Computed values

La4Mn3Sb8 in I-42m, no. 121
functional: r2SCAN+rVV10
electric field gradient V_zz at La: -2.00 ×10²¹ V/m²
asymmetry parameter of the electric field gradient at La: 0.74
magnitude of e²qQ/h at the La site: 9.94 MHz
max. NQR freq. (La): 2.01 MHz

RhSb2O6 in P42/mnm
functional: r2SCAN
Rh 4d partial density of states at the Fermi level per eV per Rh atom: 0.54
Sb 5s partial density of states at the Fermi level per eV per Sb atom: 0.23
Sb 5p partial density of states at the Fermi level per eV per Sb atom: 0.042
O 2p partial density of states at the Fermi level per eV per O atom: 0.096